Computed values

When Mn₄AlB₅ (#63) is calculated with DFT-r2SCAN, the shear modulus is 149 GPa and the Young's modulus is 339 GPa. We ran r2SCAN+U on Li₃Mg₂Cr₃Si₄O₁₆ (#12) and found that its shear modulus is 109 GPa and its Young's modulus is 272 GPa.